Task: estimate the r²SCAN result for an O atom (neighbours Zn at 1.94 Å (which has 4 O), Zn at 2.04 Å (4 O), In at 2.16 Å (5 O), In at 2.17 Å (6 O); 3.98 Å from the defect) at an O vacancy (charge 0; the missing O was bonded to 1 In, 1 Ga and 1 Zn; nearest metals Zn at 1.6 Å, Ga at 1.9 Å, In at 1.9 Å, Ga at 2.6 Å and Ga at 3.0 Å) in amorphous InGaZnO4 (remark: not checked against measurements; a learned potential made the glass; with the core hole its sign may differ).
Answer: O 1s binding energy shift without final-state effects, relative to the O average in the defect-free film -0.64 eV and initial-state ΔBE(O 1s) vs. the same atom without the defect -0.26 eV